- Pt₂GaAl₂ (P-3m1, trigonal): DFT-r2SCAN intrinsic (phonon-limited) resistivity along the easy transport direction at 300 K 6.21 micro-ohm cm, resistivity anisotropy ρ_max/ρ_min 2.24, phonon-limited resistivity at 77 K from the Ziman formula (r2SCAN) 1.23 micro-ohm cm, temperature coefficient of resistivity (TCR) due to electron-phonon scattering at 300 K, calculated with r2SCAN 0.368 % per K, Drude relaxation time at 300 K (r2SCAN) 20.5 fs, ħω_p (r²SCAN) 5.60 eV
- L12 MgAg₃: DFT-PBEsol intrinsic (phonon-limited) resistivity along the easy transport direction at 300 K 2.96 micro-ohm cm, resistivity anisotropy ρ_max/ρ_min 1.00, phonon contribution to the electrical resistivity at 77 K (Ziman formula) 0.56 micro-ohm cm, relative temperature coefficient of the electron-phonon resistivity, d(ln ρ)/dT, at 300 K 0.35 % per K, Drude transport lifetime τtr at T = 300 K 22.0 fs, unscreened plasma energy ħω_p calculated with the PBEsol functional 8.67 eV
- SrCuGe (P-6m2, hexagonal): DFT-r2SCAN intrinsic (phonon-limited) resistivity along the easy transport direction at 300 K 16.21 micro-ohm cm, resistivity anisotropy ρ_max/ρ_min 7.05, phonon-limited resistivity at 77 K from the Ziman formula (r2SCAN) 4.11 micro-ohm cm, temperature coefficient of resistivity (TCR) due to electron-phonon scattering at 300 K, calculated with r2SCAN 0.352 % per K, Drude relaxation time at 300 K (r2SCAN) 9.4 fs, ħω_p (r²SCAN) 4.78 eV
- TcGe (P2₁3, cubic): DFT-PBEsol intrinsic (phonon-limited) resistivity along the easy transport direction at 300 K 68.88 micro-ohm cm, resistivity anisotropy ρ_max/ρ_min 1.00, phonon contribution to the electrical resistivity at 77 K (Ziman formula) 10.02 micro-ohm cm, relative temperature coefficient of the electron-phonon resistivity, d(ln ρ)/dT, at 300 K 0.37 % per K, Drude transport lifetime τtr at T = 300 K 8.6 fs, unscreened plasma energy ħω_p calculated with the PBEsol functional 2.88 eV